Calculated properties

With r2SCAN meta-GGA, we obtain for orthorhombic intermetallic TaAg2Au8 (space group No. 71) a mean interband ε″ (800–2500 nm) of 41. Calculations on hexagonal intermetallic Hf3Zr3IrBi2 (space group No. 189) with r2SCAN meta-GGA yield an electronic density of states N(E_F) with SO coupling of 0.59 per eV per atom. Calculations on rhombohedral intermetallic Mg12RhZn6 (space group No. 148) with r2SCAN meta-GGA yield a bulk modulus of 54 GPa. Calculations on tetragonal rubidium magnesium bismuth arsenide (RbMg4Bi2As) (space group No. 123) with r2SCAN+rVV10 yield a theoretical direct band gap with SOC of 0.49 eV.